At the PBEsol level, Pb2ZnSnTe4 (space group P2/m, no. 10) (at the lattice parameters of Pb2CdSnTe4) shows a calculated band gap of 0.00 eV.
According to EV93, BaCa3Se4 (space group Imma, no. 74) has a calculated band gap of 2.47 eV.
According to r2SCAN, InS (space group Pnnm) (+3% shear strain between [010] and [001]) has a calculated band gap of 1.79 eV. Experiment gives unstrained InS (orthorhombic, Pnnm) a band gap of 1.9 eV.
At the PBEsol level, InZnI3 (space group C2/m, no. 12) shows a calculated band gap of 2.43 eV.
According to PBE0, Ca2MnO3 (space group Immm, no. 71) has a calculated band gap of 4.98 eV.
At the r2SCAN level, CsH5P2O8 (space group P-1) (+3% biaxial strain in the (100) plane, other dimensions held) shows a calculated band gap of 6.29 eV.
According to HISS+SOC, In4SiS3 (space group Pmmm, no. 47) has a calculated band gap of 0.00 eV.
According to HSE06+D3, CH3SiNO (space group Pnma, no. 62) (ε_biax = -2% in the (001) plane) has a calculated band gap of 7.14 eV.
According to HSEsol, Ag2CuNTe4 (space group I-4) has a calculated band gap of 0.00 eV.
At the evGW0@r2SCAN level, Zn4S2SeTe (space group Pm) shows a calculated band gap of 2.06 eV.
According to rSCAN, AgCu7O4 (space group C2/m, no. 12) has a calculated band gap of 0.68 eV.
At the r2SCAN level, InAl2As2Sb (space group Cm) (on the lattice of InAl2P2Sb) shows a calculated band gap of 1.40 eV.